DFT results

We ran r²SCAN on layered LiRhO₂ (#166) and found that its dω/dP of the highest-frequency Γ-point mode is 3.62 cm⁻¹ per GPa, its Grüneisen parameter γ of the highest Γ-point mode is 0.89, its pressure coefficient of the highest-frequency Raman mode is 3.62 cm⁻¹ per GPa, its lowest mode Grüneisen parameter among Γ-point phonons above 50 cm⁻¹ is 0.38, its hydrostatic bulk modulus is 129 GPa and its highest zone-centre vibrational wavenumber excluding the longitudinal-optical (LO) shift is 523 cm⁻¹.
When tetragonal LiSr₃Pd₂H₉ (#123) is calculated with r²SCAN, the magnetic moment per atom is 0.0 μ_B/atom.
We ran r²SCAN on rhombohedral RhBO₃ (#167) (temperature: 300) and found that its r2SCAN Boltzmann-transport lattice thermal conductivity κl along the best-conducting direction at room temperature is 65.59 W/(m·K), its Tr(κL)/3 of the isotopically pure material at room temperature (BTE, r2SCAN functional) is 63.44 W/(m·K), its r2SCAN BTE 4ph share of heat-carrying phonon scattering at room temperature is 3 % and its phonon mean free path at which the normalized cumulative κL reaches 0.5 (BTE with r2SCAN, T = 300 K) is 154.3 nm.
We ran HSE06 on orthorhombic YScSe₃ (#63) and found that its computed bandgap energy is 0.9 eV.
We ran PBEsol on trigonal Li₄BaZn₄ (#164) and found that its theoretical density is 4.23 g/cm³ and its density of states at the Fermi level is 0.52 per eV per atom.
We ran r²SCAN+rVV10 on tetragonal PdIn₄ (#124) and found that its formation energy from the elements is -0.2 eV/atom.
When Sr3Ru(CN)4 (P1) is calculated with r²SCAN+rVV10, the magnetic moment per atom is 0.0 μ_B/atom.
We ran r²SCAN on cubic AcIn (#221) and found that its magnetic moment per atom is 0.0 μ_B/atom.